{"formula": "bilayer of BiTeCl (Te-Bi-Cl from the bottom) on BiTeCl (Cl-Bi-Te from the bottom) midway between AcB CaB and AcB AbC stacking", "case": "sites lettered from the bottom, anions in capitals", "xc": "r2SCAN+rVV10", "remark": "not checked against measurements", "energy relative to AcB CaB stacking [meV per unit cell]": 21.21, "interlayer spacing between the facing atomic planes [Å]": 3.472}